Simulation summary

- 0.25 ML O(fcc)/Ir(111)-(2×2), Ir atom (bonded to 9 C) of intact adsorbed (1,5-cyclooctadiene)(ethylcyclopentadienyl)iridium, θ = 0.98 nm⁻²: PBEsol ΔSCF on r2SCAN+rVV10 geometries (remark: its lab check passed, but had no case like this; less sure for a transition metal in a compound) Ir 4f7/2 BE (vs. EF, one-point calibration to experiment) 61.46 eV, Ir 4f7/2 core-level shift with respect to the substrate line 0.65 eV